Computed values

Compound, Space group, Method, Result
V3Mo8, C2/m, DFT-r2SCAN, C11 431 GPa; C12 153 GPa; C13 175 GPa; C22 457 GPa; C23 153 GPa; C33 433 GPa
La6InSn, P4/mmm, DFT-r2SCAN, C11 63.2 GPa; C12 26.8 GPa; C13 26.9 GPa; C33 63.6 GPa; C44 29.7 GPa; C66 29.1 GPa
Sr4In5Ge2, P2/m, DFT-r2SCAN, C44 23.8 GPa; C55 13.8 GPa; C66 24.0 GPa; C15 2.0 GPa; C25 -1.0 GPa; C35 -2.8 GPa
V5CrRu2, I4/mmm, DFT-r2SCAN, C11 348 GPa; C12 171 GPa; C13 114 GPa; C33 422 GPa; C44 84.5 GPa; C66 149 GPa
Bi4CoFe3O12, P1, r²SCAN+U, C44 36.8 GPa; C55 38.8 GPa; C66 56.4 GPa; C14 11.7 GPa; C15 11.7 GPa; C16 13.3 GPa
BaSeF6, R-3m, DFT-r2SCAN, C11 92.1 GPa; C12 41.0 GPa; C13 29.3 GPa; C33 117 GPa; C44 17.3 GPa; C14 -3.0 GPa
Ba4Ti11O26, P1, DFT-r2SCAN, C44 44.3 GPa; C55 70.4 GPa; C66 69.1 GPa; C14 7.7 GPa; C15 -0.2 GPa; C16 0.1 GPa
Ti4RhN2, Cmcm, DFT-r2SCAN, C11 428 GPa; C12 150 GPa; C13 117 GPa; C22 379 GPa; C23 149 GPa; C33 365 GPa
HfMo3Mn8, P3m1, DFT-r2SCAN, C11 254 GPa; C12 32.8 GPa; C13 57.2 GPa; C33 275 GPa; C44 89.5 GPa; C14 2.2 GPa
TiTa4Nb4, I4/mmm, DFT-r2SCAN, C11 243 GPa; C12 148 GPa; C13 142 GPa; C33 238 GPa; C44 43.2 GPa; C66 35.1 GPa
Mn7(PO4)6, P-1, r²SCAN+U, C24 -29.5 GPa; C25 -7.1 GPa; C26 12.8 GPa; C34 -33.3 GPa; C35 10.1 GPa; C36 -5.4 GPa
bixbyite ytterbium sesquioxide, -, DFT-r2SCAN, C11 234 GPa; C12 116 GPa; C44 76.6 GPa